According to r2SCAN, orthorhombic Pt1 S3 Y4 (space group Cmmm, orthorhombic) (remark: metallic, and in good metals electrons carry most of the heat) has a bulk over shear modulus of 1.82, a longitudinal sound speed of 4.92 km/s, a transverse sound speed of 2.77 km/s, a mean sound speed of 3.08 km/s, a Debye temperature of 327 K and a minimum lattice thermal conductivity of 0.74 W/(m K).
At the r2SCAN level, hexagonal Bi2 Ge1 Ti6 (space group P-62m, hexagonal) (remark: metallic, and in good metals electrons carry most of the heat) shows a bulk over shear modulus of 2.27, a longitudinal sound speed of 4.86 km/s, a transverse sound speed of 2.56 km/s, a mean sound speed of 2.86 km/s, a Debye temperature of 320 K and a minimum lattice thermal conductivity of 0.78 W/(m K).